Computed values

bare (0001) face of beta-Si3N4, surface Si atom (bonded to 3 N, and to As of the adsorbate; 0.3 Å below the adsorbate-free surface's top heavy atom) beside intact adsorbed AsH3, surface coverage 0.67 nm⁻²
functional: r2SCAN ΔSCF on r2SCAN+rVV10 geometries
remark: its lab check passed, but had no case like this; the surface is metastable, as it has a lower form; at best metastable, as a reacted form is lower
Si 2p3/2 core-level binding energy (CLBE, from the surface's pre-adsorption vacuum level, aligned to one measured peak): 106.77 eV
Si 2p3/2 CLS relative to the substrate component: -0.03 eV
initial-state term of ΔE_B(Si 2p3/2) relative to the substrate line: 0.11 eV
final-state component of the Si 2p3/2 CLS (referenced to the substrate line): -0.14 eV